First-principles data

LDA gives the (11-20) face of NbWC (space group P3m1) (4.6 Å thick layer) a mean density of states in a window of roughly ±0.2 eV centred on E_F of 0.909 states/eV per atom.

PBEsol gives N substituting for O (next to 1 Sb) in Cs2BiSbO4 (space group C2) (25% N) a net spin magnetisation per cell of 0.956 Bohr magnetons and a largest atomic spin magnetic moment of 0.256 Bohr magnetons.

PBE+D3(BJ) predicts that BiSbS3 (space group Cm) has a mean layer spacing of 8.841 Å.

PBEsol predicts that the neutral tantalum vacancy (next to 12 Co, 3 Nb and 1 Ti) in TiTa2NbCo8 (space group P3m1) (36-atom simulation cell) has a mean outward NN displacement Δr around the defect of -0.039 Å and a largest host-atom relaxation distance of 0.326 Å.

MACE-MPA-0+D3(BJ) (machine-learned potential) gives the neutral gallium vacancy in InGaSSe (space group P-6m2) (supercell size: 32 atoms, reference: pure elements) a formation energy E_f of 2.62 eV.

r2SCAN gives Ca6AsNSb2 (space group Fm-3m) an average electron effective mass of 0.27 m_0.

PBE+D3(BJ) predicts that bismuth incorporated on the tellurium sublattice in Ga4TeSeS2 (space group P3m1) (1-in-4 replacement) (remark: doubtful: the moment doesn't fit the electron count, so bands are partly filled on this k-mesh) has a net spin magnetisation per cell of 0.556 Bohr magnetons and a largest atomic spin magnetic moment of 0.102 Bohr magnetons.

PBEsol predicts that the (11-20) face of WC-type NbN (space group P-6m2) (7.4 Å thick layer) (remark: doubtful: it includes the strain energy of another functional's geometry) has a surface energy of 3.16 J/m2.

r2SCAN gives phosphorus incorporated on the selenium sublattice in Sn2SeO3 (space group R-3m) (1-in-4 replacement) a lattice parameter a of 6.895 Å, a unit-cell parameter c of 15.03 Å, an average nearest-neighbor distance at the 3-coordinate dopant site of 2.546 Å and a per-atom volume change ΔV/V_0 of 0.490 %.

PBE gives a (001)-cut slab of RuPt4 (approx. thickness: 14 Å, orientation: {110} (parent cubic basis)) a mean density of states in a window of roughly ±0.2 eV centred on E_F of 1.121 states/eV per atom.

When Ag (Fm-3m) is measured, the work function is 4.46 eV. PW91 gives the (0001) face of 4H-Ag (16.3 Å thick layer) a WF of 4.39 eV.

LDA gives Te substituting for As in zinc-blende AlAs (space group F-43m) (1 in 16) (remark: doubtful: it includes the strain energy of another functional's geometry) a ΔE_sub of 1.25 eV.

r2SCAN predicts that the (1 1 0) face of zinc-blende SiGe (space group F-43m) (3.9 Å thick hydrogen-passivated film) has a VBM depth below vacuum of 5.14 eV.

PBEsol predicts that a (111) film of Mg3Sc (about 8 Å thick) has a WF of 3.72 eV.

PBEsol predicts that a sheet of AlIn5TeSe3S2 has a mean NN distance of 2.531 Å, a thickness d from the bottommost to the topmost atom of 5.463 Å, a lattice parameter a of 6.838 Å, a cell parameter along the b axis of 11.80 Å, an average nearest-neighbor distance around In (CN = 4) of 2.676 Å and an average nearest-neighbor distance around Al (CN = 4) of 2.441 Å.

PET-OMAD-S (machine-learned potential) predicts that Sn substituting for Ta in HfTaNb2C4 (space group P4/mmm) (1 in 4) has a ΔE_sub of 5.28 eV.